Within B3LYP-D4/C-PCM, the intermediate in the aqueous cleavage of the Ge-H bond of GeH2(GeH3)-H (a cluster model of germanium) by OH⁻ with N(CH3)4⁺ (3 further explicit waters, etchant at 1 mol/L, its parts already together, direct path with no adduct; at this point: with the bond broken and a new group on the center) is found to have an interatomic distance r(Ge-H) for the bond to the departing group of 3.537 Å, a Ge–O bond distance (new bond) of 1.822 Å and an angle θ between the newly formed bond and the bond to the leaving group (LG) of 38 °.